At the TM level, NbAsP [P2/c] (2:2 superlattice) shows a formation energy of -0.69 eV per atom.
At the PET-OMat-S (machine-learned potential) level, A15 W3Si [Pm-3n] shows a formation energy of -0.05 eV per atom.
At the RPA@r²SCAN level, Ni2PdPtSi2 [P4mm] (1:1 superlattice) shows a formation energy of -0.59 eV per atom.
According to SevenNet-l3i5 (machine-learned potential), ZrMnZn3Cu [R3m] has a formation energy of -0.13 eV per atom.